First-principles data

compound  system  functional  remark  result
interstitial O solute at the asymmetric 53° boundary with planes (12 -10 -2 3) and (-4 -6 10 13) in hcp Ru  rank 153 among 161 sites, lowest MLIP energy first, solute density 0.77 nm⁻²  LAK + Landauer transport  the same calculation in r2SCAN missed its lab check on pure metals' clean boundaries  additional specific resistance due to the solute 0.056 fΩ m²; specific resistance (resistance × area) 0.851 fΩ m²; mean electron reflection probability for incidence from the (12 -10 -2 3) grain 54.0 %; mean electron reflection probability for incidence from the (-4 -6 10 13) grain 60.9 %; G/A (Landauer) 0.6752 ×10¹⁵ S/m²
Si at the Σ7 (321)[-111] symmetric tilt grain boundary in bcc Mo  substituting for Mo, 2.69 solute atoms per nm²  PBEsol + Landauer transport  the same calculation in r2SCAN missed its lab check on pure metals' clean boundaries; the solute changed the boundary's structure; may not be converged  additional specific resistance due to the solute 0.29 fΩ m²; specific resistance (resistance × area) 1.03 fΩ m²; mean reflection coefficient for electrons 55.9 %; G/A (Landauer) 0.5436 ×10¹⁵ S/m²
Ta solute at the fcc Cu Σ3 (111)[1-10] STGB (coherent twin)  taking the place of copper atoms, 3.01 solute atoms per square nanometre  PBEsol + Landauer transport  the same calculation in r2SCAN missed its lab check on pure metals' clean boundaries; the solute hardly binds there; the solute's site lies off the boundary plane; may not be converged  additional specific resistance due to the solute 0.742 fΩ m²; specific resistance (resistance × area) 0.769 fΩ m²; mean reflection coefficient for electrons 46.1 %; G/A (Landauer) 0.6004 ×10¹⁵ S/m²